r2SCAN with a full core hole predicts that an O atom (neighbours Ga at 1.96 Å (which has 4 O), In at 2.09 Å (5 O), In at 2.17 Å (5 O), Zn at 2.25 Å (5 O); 1.8 Å from the defect) at an O vacancy (charge +2; the missing O was bonded to 2 In and 1 Ga; nearest metals In at 2.0 Å, Ga at 2.1 Å, Ga at 2.5 Å, In at 2.7 Å and Ga at 3.3 Å) in melt-quenched amorphous InGaZnO4 (quench rate 3 K/ps) (remark: such values missed their lab check; a learned potential made the glass) has an E_onset(with defect) − E_onset(without defect) for the same atom's O K-edge absorption of 0.43 eV and an O K-edge absorption centroid shift relative to the same atom without the defect of -0.40 eV.